DFT results

Formula & Space group & Case & Theory & Remark & Energy of substitution [eV] \\
\hline
Mn2Ir9Rh & P4/mmm & Zn substituting for Rh, 1 in 4 & r2SCAN meta-GGA & - & -0.05 \\
TaVFe$_{4}$ & F$\bar{4}$3m & Ru dopant on a Fe site, 1 in 16 & PET-OMat-S (machine-learned potential) & - & 0.30 \\
YFe$_{2}$Ga$_{2}$C & P4/mmm & Zr dopant on an Y site, 1 in 4 & OFR2 & doubtful: it includes the strain energy of another functional's geometry & 0.58 \\
Hg$_{2}$Zn$_{4}$S$_{3}$Se$_{3}$ & P1 & Bi dopant on a S site (site 2 of 3), 1 in 6 & HSE06 hybrid DFT & - & 2.73 \\
Nb$_{2}$Sn$_{2}$S$_{7}$Se & P3m1 & Ga dopant on a Nb site (next to 3 S and 3 Se), 1 in 6 & BEEF-vdW & doubtful: it includes the strain energy of another functional's geometry & 1.74 \\
CsCl-type CoSi & Pm-3m & Ta substituting for Co, 1 in 16 & GGA-PBEsol & doubtful & 1.47 \\
NbTi$_{5}$C$_{6}$ & P$\bar{3}$m1 & W dopant on a Ti site (site 1 of 3), 1 in 20 & r²SCAN+D3(BJ) & doubtful: it includes the strain energy of another functional's geometry & 1.36 \\
δ′-NbN & P6$_{3}$/mmc & Se dopant on a N site, 1 in 18 & HSE06 hybrid DFT & - & 5.75 \\
chalcopyrite CuGaTe2 & I-42d & Pt substituting for Cu, 1 in 8 & GGA-PBEsol & - & 0.56 \\
Hf$_{2}$TaS$_{4}$Se$_{2}$ & P$\bar{1}$ & Sb dopant on a Se site, 1 in 8 & rVV10 & doubtful: the cell isn't fully relaxed & 2.33 \\
Ti$_{4}$InSnC$_{2}$ & P$\bar{6}$m2 & Al dopant on an In site, 1 in 4 & r2SCAN meta-GGA & - & 0.10 \\
Ti$_{3}$TaAl$_{4}$ & C2/m & Ga dopant on an Al site (site 1 of 2), 1 in 16 & GGA-PBEsol & - & -0.16 \\
BeCdSe2 & Pna21 & Bi substituting for Se (site 1 of 2), 1 in 16 & r²SCAN+D3(BJ)-ATM & doubtful: it includes the strain energy of another functional's geometry & 3.40 \\
Rh4GaAl3 & P4/mmm & Ru substituting for Rh, 1 in 16 & r2SCAN meta-GGA & - & 0.28 \\
SnSi$_{4}$ & Imm2 & In dopant on a Sn site, 1 in 10 & HSE06 hybrid DFT & - & 0.66 \\
NbTeBr3 & P2/c & Se substituting for Te, 1 in 8 & MACE-MPA-0+D3(BJ) (machine-learned potential) & - & -0.47 \\
B2 NiAl & - & Ir dopant on an Al site, 1 in 16 & r2SCAN meta-GGA & - & 1.29 \\
Yb$_{5}$Cu$_{2}$Cd & Fmmm & Ta dopant on an Yb site (3-fold site), 1 in 20 & GGA-PBEsol & doubtful & 2.53 \\
Ti$_{5}$In$_{6}$ & C2/m & Nb dopant on a Ti site (site 2 of 3), 1 in 15 & PET-OMat-S (machine-learned potential) & - & 0.64 \\
orthorhombic MgGeN2 & Pna21 & V substituting for Ge, 1 in 8 & SevenNet-l3i5 (machine-learned potential) & - & -0.72 \\
CaRuRhC$_{2}$ & I$\bar{4}$m2 & Mn dopant on a Ru site, 1 in 5 & GGA-PBEsol & - & -0.57 \\
Sr$_{3}$CaAl$_{8}$ & P3m1 & Na dopant on a Sr site (next to 12 Al and 4 Sr), 1 in 9 & r²SCAN+rVV10 & doubtful: it includes the strain energy of another functional's geometry & 0.84 \\
Zr$_{4}$PtGa$_{3}$ & Pmm2 & Pd dopant on a Pt site, 1 in 4 & r²SCAN+SOC & doubtful: it includes the strain energy of another functional's geometry & 1.07 \\
Ta$_{3}$B$_{4}$ & Immm & Mo dopant on a Ta site (12-fold site), 1 in 15 & r2SCAN meta-GGA & - & 1.32 \\
Mg$_{14}$MnBi & P$\bar{6}$m2 & Cd dopant on a Mg site (next to 2 Bi and 10 Mg), 1 in 42 & r2SCAN meta-GGA & - & -0.06 \\
Zr$_{2}$AgSe$_{4}$ & I4$_{1}$/amd & Au dopant on an Ag site, 1 in 4 & PET-OMat-S (machine-learned potential) & - & 0.41 \\
Zr$_{5}$Al$_{2}$Sn & Fmmm & Hf dopant on a Zr site (14-fold site), 1 in 20 & r2SCAN meta-GGA & - & 0.14 \\
Rh$_{4}$SiP & R$\bar{3}$m & Sb dopant on a P site, 1 in 4 & GGA-PBEsol & - & 2.27 \\
Na$_{2}$H$_{4}$NiSe$_{2}$O$_{10}$ & P$\bar{1}$ & Nb dopant on a Se site, 1 in 4 & r²SCAN+rVV10 & doubtful: it includes the strain energy of another functional's geometry & -5.31 \\
CaZnO$_{2}$ & P3$_{1}$21 & Ga dopant on a Zn site, 1 in 9 & SOGGA11 & doubtful: it includes the strain energy of another functional's geometry & 0.58 \\
CuAsTe3 & P21 & Bi substituting for As, 1 in 8 & GGA-PBEsol & - & -0.40 \\
kesterite Cu2ZnGeS4 & I-4 & Ti substituting for Zn, 1 in 4 & r²SCAN+D3(BJ)-ATM & - & -0.37 \\